Calculated properties

Pb3ZrTi2O9 (Cmmm), at 8 GPa / GGA-PBEsol / effective mass of electrons 0.66 mₑ
rhombohedral gallia (R-3) / SevenNet-0 (machine-learned potential) / arithmetic mean of the Voigt and Reuss shear moduli 70.62 GPa / Hill Young's modulus EH 184.4 GPa / C11 322.6 GPa / C12 148.5 GPa / C13 75.27 GPa / C33 225.6 GPa [experiment: Ga2O3 (β, C2/m): shear modulus = 88 GPa (298 K, Voigt average of measured single-crystal stiffnesses), Young's modulus = 228 GPa (298 K, Voigt average of measured single-crystal stiffnesses)]
monoclinic MnSSeZn (Cm) / GGA-PBE (remark: doubtful) / effective mass of electrons 1.34 mₑ
rhombohedral Al2ClP (R-3m), on the lattice of In2PCl / GGA-PBEsol / density of electronic states g(E) within roughly 0.2 eV on either side of the Fermi level 0.356 states/eV per atom
tetragonal PZT 50/50 (P4mm), -1.2% biaxial strain in the (001) plane / GGA-PBEsol / εzz (z normal to the (001) plane) 2.396 %
cubic Al4MgSe8Zn (F-43m) / GGA-PBEsol / enthalpy of formation -0.88 eV/atom
ZnTe (F-43m), +1.6% biaxial strain in the (001) plane / rSCAN / theoretical bandgap 1.66 eV [experiment: unstrained ZnTe (zincblende, F-43m): band gap = 2.28 eV (300 K)]
trigonal Cd4Hg2S5Se (P3m1) / GGA-PBEsol / theoretical direct band gap 0.179 eV
Cu2Ga2SSe3 (C2) / DFT-LDA / harmonic average of the effective mass of holes over crystal directions 0.158 mₑ
orthorhombic CdO4SnZn (Pmc21), at 16 GPa / PW91 / effective mass of electrons 0.17 mₑ
monoclinic GeO8Sn3 (P2/m) / MACE-MPA-0 (machine-learned potential) / bulk modulus B 183 GPa
orthorhombic In2S2Se2Zn (Cmm2) / DFT-LDA / enthalpy of formation -0.63 eV/atom